## Cd<sub>2</sub>HgSeTe<sub>2</sub> [No. 119]
Stillinger-Weber (force field) results
G<sub>H</sub>: 20.48 GPa
E<sub>VRH</sub>: 53.46 GPa
elastic stiffness constant C<sub>11</sub>: 74.76 GPa
elastic stiffness constant C<sub>12</sub>: 26.81 GPa
elastic stiffness constant C<sub>13</sub>: 35.31 GPa
elastic stiffness constant C<sub>33</sub>: 67.69 GPa

## MoReS<sub>4</sub>, two-dimensional (2D) nanosheet, +2% equibiaxial in-plane strain
LDA results
work function φ: 4.68 eV

## Cd<sub>2</sub>MgS<sub>3</sub> [No. 156]
r2SCAN+D4 results
cell volume per atom: 24.2 Å3/atom

## In3V3N8 [Pm]
GGA-PBE results
remark: doubtful
hole conductivity effective mass (directional harmonic mean): 1.731 m_0

## α-O<sub>3</sub>W [No. 129]
LDA results
softest optical mode frequency at q = 0 (negative if unstable): -143.9 cm⁻¹

## HfS<sub>4</sub>Sn [No. 164], uniaxial strain ∥ [11-20]: +1.6%
r²SCAN results
hole conductivity effective mass (directional harmonic mean): 0.909 m_0

## ordered Sn<sub>0.5</sub>Si<sub>0.5</sub>SSe, two-dimensional (2D) nanosheet, +6% equibiaxial in-plane strain
HSE06@PBE results
remark: doubtful
ionisation energy: 7.07 eV

## CuMg<sub>2</sub> [No. 70], uniaxial strain ∥ [010]: -2%
r²SCAN results
D(E) averaged from about 0.4 eV below to about 0.4 eV above E<sub>F</sub>: 0.299 states/eV per atom
energy difference ΔE with respect to the unstrained lattice: 2.305 meV per atom
longitudinal stress in uniaxial tension (+) or compression (−): -1.918 GPa